Calculated properties

Crystal & System & Method & d$_{TS}$(H–N) of the bond formed in the reaction [angstrom] & d$_{TS}$(C–H) of the bond cleaved in the reaction [angstrom] & Minimum possible magnitude of the transition state's imaginary frequency [cm⁻¹] \\
\hline
bare (100) face of TiN & reaction Hthd → C11H19O2* + H* (by C-H scission, with the H going to the surface's N; Hthd = 2,2,6,6-tetramethyl-3,5-heptanedione (enol)), 1.78 nm² cell & r²SCAN+rVV10 & 1.16 & 1.64 & 552 \\